First-principles data

According to r2SCAN, BaCaMg2Si2 (space group P-3m1) has a Re εr at 633 nm wavelength of 11 and an ε2 at 633 nm of 19.

At the r2SCAN level, intermetallic AgIn2Al (space group R3m, no. 160) shows a Re εr at 633 nm wavelength of -31 and an ε2 at 633 nm of 32.

According to r2SCAN, the hafnium nitride Hf4N3 (space group I4/mmm, no. 139) has a Re εr at 633 nm wavelength of -6.6 and an ε2 at 633 nm of 15.

At the r2SCAN level, intermetallic TiMo2Cr (space group F-43m, no. 216) shows a Re εr at 633 nm wavelength of 0.72 and an ε2 at 633 nm of 32.

According to r2SCAN, intermetallic SrRhGa2 (space group Cmcm, no. 63) has a Re εr at 633 nm wavelength of -7.7 and an ε2 at 633 nm of 9.8.

According to r2SCAN, intermetallic Ca3Mg2Ga4 (space group C2/m, no. 12) has a Re εr at 633 nm wavelength of -1.8 and an ε2 at 633 nm of 21.

At the r2SCAN+U level, the copper magnesium iron oxide Cu3MgFe2O8 (space group R-3m, no. 166) shows a Re εr at 633 nm wavelength of 6.5 and an ε2 at 633 nm of 2.7.

At the r2SCAN level, the calcium palladium gold boride Ca3Pd9AuB2 (space group P-3m1, no. 164) shows a Re εr at 633 nm wavelength of -3.8 and an ε2 at 633 nm of 23.

According to r2SCAN, the magnesium platinum nitride Mg3PtN (space group Pm-3m, no. 221) has a Re εr at 633 nm wavelength of 12 and an ε2 at 633 nm of 6.4.

According to r2SCAN, intermetallic Rh2CuZn8 (space group Immm, no. 71) has a Re εr at 633 nm wavelength of -9.7 and an ε2 at 633 nm of 15.

At the r2SCAN level, intermetallic MgRhGa4 (space group Pmma, no. 51) shows a Re εr at 633 nm wavelength of 4.4 and an ε2 at 633 nm of 37.

At the r2SCAN level, Pt2InSn (space group P-6m2) shows a Re εr at 633 nm wavelength of -10 and an ε2 at 633 nm of 11.

According to r2SCAN, intermetallic Sr3Pd4In2 (space group C2/m, no. 12) has a Re εr at 633 nm wavelength of -5.2 and an ε2 at 633 nm of 8.1.

According to r2SCAN+rVV10, the calcium yttrium selenide Ca3YSe4 (space group Cmmm, no. 65) has a Re εr at 633 nm wavelength of 2.8 and an ε2 at 633 nm of 0.62.

At the r2SCAN level, the yttrium zinc sulfide Y6ZnS5 (space group C2/m, no. 12) shows a Re εr at 633 nm wavelength of -3.9 and an ε2 at 633 nm of 9.9.

According to r2SCAN, CaPt2AlGe (space group P4/nmm) has a Re εr at 633 nm wavelength of -10 and an ε2 at 633 nm of 12.